DFT results

CoNi2Sr (space group R-3m), (11-20)-oriented surface, 6.0-Å-thick slab by mBEEF → E_vac − E_F 3.42 eV
AgAl (space group P4/mmm), (110)-oriented surface, 10.1-Å-thick slab by LDA → E_vac − E_F 4.61 eV
CrRh2 (space group Cmcm), (001)-oriented surface, 10.5-Å-thick slab by HSE → E_vac − E_F 4.88 eV
Pd4Te (space group P-421c), (110)-oriented surface, 11.4-Å-thick slab by HISS → E_vac − E_F 4.93 eV